First-principles data

Compound, System, Functional, Remark, In-F separation at the saddle point (bond formed in the reaction) [angstrom], F-H separation at the saddle point (bond formed in the reaction) [angstrom], O-H separation at the saddle point (bond formed in the reaction) [angstrom], "F-H distance at the transition state, a bond that the reaction breaks, shorter of two [angstrom]", "r‡(F-H), longer of two cleaved bonds [angstrom]", Lower bound on the barrier's imaginary frequency along the reaction coordinate at the transition state [cm^-1]
surface-fluorinated bixbyite In₂O₃(111) (F coverage: 10.1 atoms/nm²), "etch step *InF4 + *O + HF(g) + HF(g) → *InF4-F + *O-H + HF(g) (HF splitting its H-F bond over InF4 and O, with a second HF as the proton's relay), 1.78 nm² cell", r2SCAN+rVV10, "the saddle covers only a later part of the step; the saddle may be that of another motion; the surface has many forms, and lower ones may exist", 2.04, 1.02, 0.97, 1.35, 1.77, 57